DFT results

DD-PBE0 run on interstitial oxygen in amorphous indium gallium zinc oxide (In:Ga:Zn = 3:1:2), at a site where it rests at charge 0 as a peroxide ion, with O bonded to Ga at 1.95 Å, Zn at 2.38 Å, and O bonded to Zn at 1.98 Å, In at 2.40 Å, In at 2.50 Å (remark: a learned potential made the glass; not checked against measurements, and a related check on crystals missed; a single hole may be bound too weakly; one site in one model; includes a lasting rearrangement of the glass) finished: E_c − ε(0/−) = 0.57 eV, E_c − ε(−/2−) = 1.40 eV, ε(0/−) − E_v = 2.53 eV, ε(−/2−) − E_v = 1.70 eV
transition-state theory on r²SCAN+rVV10 run on bare Mo(110), reaction Mo(NtBu)2(NMe2)2 → C12H29MoN4* + H* (by C-H scission; Mo(NtBu)2(NMe2)2 = bis(tert-butylimido)bis(dimethylamido)molybdenum), 1.54 nm² cell, gas at 10 Pa (remark: this method missed its lab check on sticking probabilities; a lower path may exist; with estimated vibrations) finished: log10 of the net rate per site in s⁻¹ at 150 °C, ignoring competing reactions = 4.0, log10 of the net rate per site in s⁻¹ at 250 °C, ignoring competing reactions = 4.1, log10 of the net rate per site in s⁻¹ at 350 °C, ignoring competing reactions = 4.1, log10 of the net rate per site in s⁻¹ at 450 °C, ignoring competing reactions = 4.0
HSE06 on r²SCAN geometries run on a-InGaZnO4 (low density, 5.53 g/cc), In atom (bonded to 6 O; 3.18 Å from the defect) at interstitial H (charge -1; as H on metal; nearest metals Zn at 1.6 Å, Zn at 1.7 Å, In at 3.2 Å, In at 3.4 Å and Zn at 3.4 Å) (remark: such values missed their lab check, which had only other elements; a learned potential made the glass; usually not the lowest form at this charge) finished: ¹¹⁵In NQCC (C_Q) = 282 MHz
r²SCAN+rVV10 run on SiMe2(NMe2)2 adsorbed on bare Ti(0001), coverage 0.84 per nm², intact (remark: the slab's magnetism is unchecked; the slab's magnetism is probably much exaggerated; at best metastable, as a reacted form is lower in r2SCAN+rVV10) finished: ΔΦ = -1.48 eV, absolute net spin population of the adsorbate from Hirshfeld analysis = 0.83 μ_B